DFT results

formula  case  theory  remark  result
clean Si(001)-(2×1) surface  reaction Si3H8(g) → Si2H5* + SiH3* (dissociative adsorption; the two halves go to facing atoms of two dimer rows) at whichever two nearby dimer atoms give the lowest path (bare Si and bare Si), 2.36 nm² cell  transition-state theory on RPBE//r2SCAN+rVV10  r2SCAN+rVV10 missed its lab check on barriers; a lower path may exist; a state with two lone dangling bonds may have a lower, spin-polarized form; its electronic state is in doubt  log10 r (r in s⁻¹ per free site), from the gas phase at 1 Torr and 400 °C -9.6; log10 r (r in s⁻¹ per free site), from the gas phase at 1 Torr and 600 °C -7.0; log10 r (r in s⁻¹ per free site), from the gas phase at 1 Torr and 800 °C -5.4; log10 r (r in s⁻¹ per free site), from the gas phase at 1 Torr and 1000 °C -4.2
amorphous SiO<sub>2</sub> surface with a coverage of 4.1 OH/nm²  etch step (*O)SiF3 + H2(g) → *OH + SiHF3(g) (H2 breaking the last Si-O back bond; once the site has reacted with 2 HF), at the Si that starts bonded to F at 1.56, F at 1.57, F at 1.57 and O at 1.60 Å, whose 1.60 Å bond breaks, 1.45 nm² cell  transition-state theory on r2SCAN+rVV10  this method missed its lab check on barriers; one patch of a glass that a learned potential made; one site of one small amorphous model; the surface is metastable, as it has a lower form  log₁₀ of the barrier-crossing rate (s⁻¹ per free site) from the gas phase at 25 °C and 1 Torr -36.3; log₁₀ of the barrier-crossing rate (s⁻¹ per free site) from the gas phase at 250 °C and 1 Torr -19.1; log₁₀ of the barrier-crossing rate (s⁻¹ per free site) from the gas phase at 600 °C and 1 Torr -10.0